DFT results

- α-In2Se3-structured Ga2Se3 single layer, at +4% biaxial strain, uniform polarization reversal at fixed lattice, starting with the fourfold metal below and sixfold above, s is the path length over all atoms: r²SCAN+rVV10 (remark: not checked against measurements) V(top vacuum) − V(bottom vacuum) at s = 0.29 Å -1.12 V, V(top vacuum) − V(bottom vacuum) at s = 0.58 Å -1.00 V, V(top vacuum) − V(bottom vacuum) at s = 0.78 Å -0.90 V, V(top vacuum) − V(bottom vacuum) at s = 1.12 Å -0.67 V, V(top vacuum) − V(bottom vacuum) at s = 1.45 Å -0.48 V, V(top vacuum) − V(bottom vacuum) at s = 1.79 Å -0.32 V
- near-interfacial V_O defect containing 2 added F atoms, a-Al2O3 on a-InGaZn4O7, d_int = 1.0 Å (in a-InGaZn4O7, from interface #1): HISS (remark: one site in one model; not checked against measurements) −ΔE for the capture of 2 free F atoms, with q = 0 before and after capture 9.42 eV, total binding energy with respect to 2 isolated F atoms (positive = stable), Fermi level at the a-InGaZn4O7 conduction band edge 9.42 eV